DFT results

Compound & Case & Method & Remark & s-channel spin population in the atom's projector augmented-wave sphere [electrons] & p contribution to the atom's net spin in its projector augmented-wave (PAW) sphere [electrons] & d-orbital spin population in the atom's PAW sphere [electrons] \\
\hline
low-density amorphous structure of InGaZnO4 at 5.53 grams per cubic centimetre & Ga atom (neighbours O at 1.82, 1.82, 1.89 and 1.89 Å; nearest metal Zn at 2.90 Å; 4.36 Å from the defect) at interstitial H (charge 0; as H on metal; nearest metals Zn at 1.8 Å, In at 2.2 Å, In at 3.0 Å, Zn at 3.1 Å and Zn at 3.3 Å) & r2SCAN & a learned potential made the glass; the structure isn't a minimum in HSE06; this form is never the stable one in HSE06 & 0.001 & 0.002 & 0.001 \\